At the DFT-r2SCAN level, a Zn atom (bonded to 3 O; to 4 O without the defect; 2.29 Å from the defect) at an O vacancy holding one H (charge -1; as H on metal; the missing O was bonded to 4 Zn; nearest metals Zn at 1.7 Å, Zn at 2.0 Å, Zn at 2.3 Å, Zn at 2.7 Å and Zn at 3.3 Å) in a-Ga-Zn-O (cation ratio Ga:Zn = 1:2) (remark: not checked against measurements; a learned potential made the glass; it may ionize in a larger cell; metals trap two of the electrons, and in HSE06 such forms are almost never as stable as charge +1; includes a lasting rearrangement of the glass; without the cell's charged background, about 0.2 eV higher per unit of positive charge; with the core hole its sign may differ) shows a Zn 1s binding energy shift without final-state effects, relative to the Zn average in the defect-free film of 0.89 eV and an initial-state zinc 1s core-electron binding energy minus that of the same atom without the defect of 0.70 eV.

At the DFT-r2SCAN level, a Zn atom (bonded to 3 O; to 4 O without the defect; 1.76 Å from the defect) at an O vacancy (charge 0; the missing O was bonded to 3 In and 1 Zn; nearest metals In at 1.7 Å, Zn at 1.8 Å, In at 2.1 Å, In at 2.6 Å and Zn at 3.5 Å) in amorphous mixed oxide of indium, gallium and zinc in the atomic proportions 2:1:2 (remark: not checked against measurements; a learned potential made the glass; with the core hole its sign may differ) shows a Zn 1s binding energy shift without final-state effects, relative to the Zn average in the defect-free film of 0.97 eV and an initial-state zinc 1s core-electron binding energy minus that of the same atom without the defect of 0.80 eV.

According to DFT-r2SCAN, a Zn atom (bonded to 4 O; 3.00 Å from the defect) at an O vacancy (charge +2; the missing O was bonded to 4 Zn; nearest metals Zn at 2.1 Å, Zn at 2.4 Å, Zn at 2.6 Å, Zn at 3.0 Å and Ga at 3.2 Å) in a-Ga-Zn-O (cation ratio Ga:Zn = 1:5) (remark: not checked against measurements; a learned potential made the glass; includes a lasting rearrangement of the glass; without the cell's charged background, about 0.2 eV higher per unit of positive charge; with the core hole its sign may differ) has a Zn 1s binding energy shift without final-state effects, relative to the Zn average in the defect-free film of 0.65 eV and an initial-state zinc 1s core-electron binding energy minus that of the same atom without the defect of 0.38 eV.

According to DFT-r2SCAN, a Zn atom (neighbours O at 1.91, 1.98 and 2.00 Å; H at 1.67 Å; nearest metal Zn at 2.86 Å; 1.67 Å from the defect) at an O vacancy holding one H (charge -1; as H on metal; the missing O was bonded to 1 In and 2 Zn; nearest metals Zn at 1.8 Å, In at 1.9 Å, Zn at 1.9 Å, In at 3.1 Å and Ga at 3.5 Å) in amorphous mixed oxide of indium, gallium and zinc in the atomic proportions 3:1:2 (remark: not checked against measurements; a learned potential made the glass; it may ionize in a larger cell; metals trap two of the electrons, and in HSE06 such forms are almost never as stable as charge +1; without the cell's charged background, about 0.2 eV higher per unit of positive charge; with the core hole its sign may differ) has a Zn 1s binding energy shift without final-state effects, relative to the Zn average in the defect-free film of 0.41 eV and an initial-state zinc 1s core-electron binding energy minus that of the same atom without the defect of 0.79 eV.

At the DFT-r2SCAN level, a Zn atom (bonded to 4 O; 2.61 Å from the defect) at interstitial H (charge +1; as a hydroxyl; nearest metals Ga at 2.4 Å, Zn at 2.6 Å, Zn at 2.6 Å, Ga at 2.6 Å and Zn at 2.7 Å) in a-Ga-Zn-O (cation ratio Ga:Zn = 1:1) (remark: not checked against measurements; a learned potential made the glass; without the cell's charged background, about 0.2 eV higher per unit of positive charge; with the core hole its sign may differ) shows a Zn 1s binding energy shift without final-state effects, relative to the Zn average in the defect-free film of 0.16 eV and an initial-state zinc 1s core-electron binding energy minus that of the same atom without the defect of 0.24 eV.

According to DFT-r2SCAN, a Zn atom (bonded to 4 O; 3.47 Å from the defect) at an O vacancy holding one H (charge +1; as H on metal; the missing O was bonded to 2 Ga and 1 Zn; nearest metals Ga at 1.9 Å, Zn at 2.0 Å, Ga at 2.5 Å, Ga at 2.5 Å and Zn at 3.5 Å) in a-Ga-Zn-O (cation ratio Ga:Zn = 2:1) (remark: not checked against measurements; a learned potential made the glass; includes a lasting rearrangement of the glass; without the cell's charged background, about 0.2 eV higher per unit of positive charge; with the core hole its sign may differ) has a Zn 1s binding energy shift without final-state effects, relative to the Zn average in the defect-free film of -0.04 eV and an initial-state zinc 1s core-electron binding energy minus that of the same atom without the defect of 0.12 eV.

According to DFT-r2SCAN, a Zn atom (bonded to 4 O; to 5 O without the defect; 3.73 Å from the defect) at an O vacancy (charge 0; the missing O was bonded to 3 In and 2 Zn; nearest metals Zn at 1.6 Å, In at 1.9 Å, In at 2.4 Å, Zn at 2.4 Å and In at 2.7 Å) in a-In-Zn-O (cation ratio In:Zn = 1:2) (remark: not checked against measurements; a learned potential made the glass; includes a lasting rearrangement of the glass; with the core hole its sign may differ) has a Zn 1s binding energy shift without final-state effects, relative to the Zn average in the defect-free film of -0.10 eV and an initial-state zinc 1s core-electron binding energy minus that of the same atom without the defect of -0.02 eV.

At the DFT-r2SCAN level, a Zn atom (bonded to 4 O; 3.16 Å from the defect) at an O vacancy with one H 2.2 Å away (charge -1; as H on metal; the missing O was bonded to 1 Ga and 2 Zn; the metals nearest to the vacant site are In at 1.6 Å, In at 1.8 Å, Ga at 2.5 Å, Zn at 2.6 Å and Zn at 3.2 Å) in amorphous mixed oxide of indium, gallium and zinc in the atomic proportions 2:1:3 (remark: not checked against measurements; a learned potential made the glass; the structure isn't a minimum in HSE06; metals trap two of the electrons, and in HSE06 such forms are almost never as stable as charge +1; includes a lasting rearrangement of the glass; without the cell's charged background, about 0.2 eV higher per unit of positive charge; with the core hole its sign may differ) shows a Zn 1s binding energy shift without final-state effects, relative to the Zn average in the defect-free film of -0.16 eV and an initial-state zinc 1s core-electron binding energy minus that of the same atom without the defect of 0.01 eV.

At the DFT-r2SCAN level, a Zn atom (bonded to 4 O; 2.39 Å from the defect) at an O vacancy (charge +2; the missing O was bonded to 4 Zn; nearest metals Zn at 1.7 Å, Zn at 2.4 Å, Zn at 2.7 Å, Zn at 2.9 Å and In at 3.1 Å) in amorphous In-Zn oxide (In:Zn = 1:5) (remark: not checked against measurements; a learned potential made the glass; includes a lasting rearrangement of the glass; without the cell's charged background, about 0.2 eV higher per unit of positive charge; with the core hole its sign may differ) shows a Zn 1s binding energy shift without final-state effects, relative to the Zn average in the defect-free film of 0.12 eV and an initial-state zinc 1s core-electron binding energy minus that of the same atom without the defect of 0.05 eV.

According to DFT-r2SCAN, a Zn atom (bonded to 4 O; 2.65 Å from the defect) at interstitial H (charge +1; as a hydroxyl; nearest metals Zn at 2.3 Å, Zn at 2.4 Å, Zn at 2.5 Å, Zn at 2.6 Å and In at 2.8 Å) in amorphous mixed oxide of indium, gallium and zinc in the atomic proportions 1:3:6 (remark: not checked against measurements; a learned potential made the glass; includes a lasting rearrangement of the glass; without the cell's charged background, about 0.2 eV higher per unit of positive charge; with the core hole its sign may differ) has a Zn 1s binding energy shift without final-state effects, relative to the Zn average in the defect-free film of 0.07 eV and an initial-state zinc 1s core-electron binding energy minus that of the same atom without the defect of -0.29 eV.

According to DFT-r2SCAN, a Zn atom (bonded to 4 O; 2.29 Å from the defect) at an O vacancy (charge +2; the missing O was bonded to 2 In and 2 Zn; nearest metals Zn at 2.3 Å, In at 2.4 Å, In at 2.4 Å, Zn at 2.7 Å and In at 3.8 Å) in a-In-Zn-O (cation ratio In:Zn = 5:1) (remark: not checked against measurements; a learned potential made the glass; without the cell's charged background, about 0.2 eV higher per unit of positive charge; with the core hole its sign may differ) has a Zn 1s binding energy shift without final-state effects, relative to the Zn average in the defect-free film of 0.64 eV and an initial-state zinc 1s core-electron binding energy minus that of the same atom without the defect of 0.64 eV.

According to DFT-r2SCAN, a Zn atom (bonded to 4 O; 2.86 Å from the defect) at interstitial H (charge +1; as a hydroxyl; nearest metals Ga at 2.3 Å, Ga at 2.6 Å, In at 2.8 Å, Zn at 2.9 Å and In at 3.0 Å) in melt-quenched amorphous InGaZnO4 (quench rate 3 K/ps) (remark: not checked against measurements; a learned potential made the glass; includes a lasting rearrangement of the glass; without the cell's charged background, about 0.2 eV higher per unit of positive charge; with the core hole its sign may differ) has a Zn 1s binding energy shift without final-state effects, relative to the Zn average in the defect-free film of 0.10 eV and an initial-state zinc 1s core-electron binding energy minus that of the same atom without the defect of -0.13 eV.

According to DFT-r2SCAN, a Zn atom (bonded to 4 O; 3.72 Å from the defect) at an O vacancy (charge +2; the missing O was bonded to 1 Ga and 3 Zn; nearest metals Zn at 2.2 Å, Zn at 2.3 Å, Zn at 2.3 Å, Ga at 2.7 Å and Zn at 3.2 Å) in amorphous mixed oxide of indium, gallium and zinc in the atomic proportions 1:1:2 (remark: not checked against measurements; a learned potential made the glass; without the cell's charged background, about 0.2 eV higher per unit of positive charge; with the core hole its sign may differ) has a Zn 1s binding energy shift without final-state effects, relative to the Zn average in the defect-free film of -0.01 eV and an initial-state zinc 1s core-electron binding energy minus that of the same atom without the defect of -0.02 eV.

According to DFT-r2SCAN, a Zn atom (bonded to 4 O; 3.33 Å from the defect) at an O vacancy holding one H (charge -1; as H on metal; the missing O was bonded to 4 In; nearest metals In at 2.1 Å, In at 2.1 Å, In at 2.5 Å, In at 2.6 Å and In at 2.8 Å) in amorphous mixed oxide of indium, gallium and zinc in the atomic proportions 3:1:1 (remark: not checked against measurements; a learned potential made the glass; it may ionize in a larger cell; metals trap two of the electrons, and in HSE06 such forms are almost never as stable as charge +1; without the cell's charged background, about 0.2 eV higher per unit of positive charge; with the core hole its sign may differ) has a Zn 1s binding energy shift without final-state effects, relative to the Zn average in the defect-free film of -0.14 eV and an initial-state zinc 1s core-electron binding energy minus that of the same atom without the defect of -0.04 eV.

According to DFT-r2SCAN, a Zn atom (neighbours O at 1.89, 1.93, 1.96 and 2.06 Å; nearest metal Zn at 2.68 Å; 2.51 Å from the defect) at interstitial H (charge +1; as a hydroxyl; nearest metals Zn at 2.3 Å, Zn at 2.5 Å, Zn at 2.5 Å, Zn at 2.5 Å and In at 2.6 Å) in amorphous In-Zn oxide (In:Zn = 1:3) (remark: not checked against measurements; a learned potential made the glass; without the cell's charged background, about 0.2 eV higher per unit of positive charge; with the core hole its sign may differ) has a Zn 1s binding energy shift without final-state effects, relative to the Zn average in the defect-free film of 0.31 eV and an initial-state zinc 1s core-electron binding energy minus that of the same atom without the defect of 0.61 eV.

According to DFT-r2SCAN, a Zn atom (with a share of the trapped electrons; neighbours O at 1.98, 2.02 and 2.10 Å; nearest metal In at 2.72 Å; 4.08 Å from the defect) at interstitial H (charge -1; as a hydroxyl; nearest metals Zn at 2.5 Å, Zn at 2.6 Å, Zn at 2.7 Å, In at 2.9 Å and Zn at 3.2 Å) in amorphous In-Zn oxide (In:Zn = 1:1) (remark: not checked against measurements; a learned potential made the glass; it may ionize in a larger cell; metals trap two of the electrons, and in HSE06 such forms are almost never as stable as charge +1; without the cell's charged background, about 0.2 eV higher per unit of positive charge; with the core hole its sign may differ) has a Zn 1s binding energy shift without final-state effects, relative to the Zn average in the defect-free film of 0.68 eV and an initial-state zinc 1s core-electron binding energy minus that of the same atom without the defect of 0.43 eV.